Calculated properties

| Crystal | Space group | Case | Functional | Remark | Formation energy [eV per atom] | observed |
|---|---|---|---|---|---|---|
| MoMnN | P2/c | - | PBE | - | -0.24 | - |
| kieserite-type MgH2SeO5 | C2/c | - | PBE | doubtful: it includes the strain energy of another functional's geometry | -1.28 | MgH2SeO5 (phase not stated): formation enthalpy -1294.4 kJ/mol, or -1.4906 eV/atom (298 K) |
| ZnMgCl4 | - | two-dimensional crystal | SCAN | doubtful: it includes the strain energy of another functional's geometry | -1.72 | - |
| Ge2Si3C3Sn2 | R3m | - | PBE | - | 0.39 | - |
| Bi2Sb2S3Te3 | C2/m, monoclinic | - | LDA | doubtful: it includes the strain energy of another functional's geometry | -0.24 | - |
| TaNb4P5 | P-6m2 | - | PBEsol | - | -1.08 | - |
| SnWSe4 | P2/m | - | LDA | doubtful: it includes the strain energy of another functional's geometry | -0.27 | - |
| TiSnPb2O6 | Pmm2, orthorhombic | - | SevenNet-l3i5+D3(BJ) (machine-learned potential) | - | -1.92 | - |